DFT results

Calculations on a Pca2_1 Hf0.5Zr0.5O2(001) ferroelectric capacitor with Mo(001) electrodes under short-circuit boundary conditions (8 cation planes thick, ordered alloy, bcc Mo strained to fit the film, abrupt single-domain model, polarization counted from cubic fluorite) with r2SCAN+rVV10 (remark: not checked against measurements; the electrode is strained by up to 5.6%) yield an out-of-plane zero-field polarization of the structure in the film's middle (counted from cubic fluorite) of 59.1 μC/cm², an electric displacement field in the film's middle of 59.8 μC/cm² and an out-of-plane strain in the film's middle (relative to the bulk at the same in-plane lattice) of -0.2 %.
With r2SCAN+rVV10, we obtain for a short-circuited Pt(001)/PbTiO3(001)/Pt(001) capacitor with a tetragonal P4mm film (21 cation planes thick, ending in PbO, fcc Pt strained to fit the film, abrupt single-domain model) (remark: not checked against measurements) an out-of-plane zero-field polarization of the structure in the film's middle of 89.3 μC/cm², an electric displacement field in the film's middle of 88.8 μC/cm², an out-of-plane strain in the film's middle (relative to the bulk at the same in-plane lattice) of -0.3 % and a mean out-of-plane polar cation-anion offset in the bulk of 0.41 Å.
Calculations on an orthorhombic (Pca2_1) Hf0.5Zr0.5O2(001) ferroelectric capacitor with W(110) electrodes at zero bias (10 cation planes thick, ordered alloy, bcc W strained to fit the film, abrupt single-domain model, polarization counted from cubic fluorite) with r2SCAN+rVV10 (remark: not checked against measurements) yield an out-of-plane zero-field polarization of the structure in the film's middle (counted from cubic fluorite) of 57.6 μC/cm², an electric displacement field in the film's middle of 58.4 μC/cm², an out-of-plane strain in the film's middle (relative to the bulk at the same in-plane lattice) of -0.1 % and a mean out-of-plane polar cation-anion offset in the bulk of 0.29 Å.